Simulation summary

When the hcp Ru(0001) / 7 atomic planes of Ta-terminated rock-salt TaN(111) / fcc Cu(111) junction (stacking sequence from the bottom, 12:9:13 surface-cell match, coherency strain at most 1.4%, relative azimuthal rotation of close-packed rows between neighbours 30° then 14°) is calculated with r²SCAN (remark: an idealized interface; a lower structure may exist), the Bader charge transfer per unit area, bottom Ru (positive when this Ru donates electrons) is -5.7 e/nm², the electrons lost per unit area by the TaN (Bader analysis, negative if gained) is 10.2 e/nm² and the top Cu net Bader charge per unit interface area is -4.5 e/nm².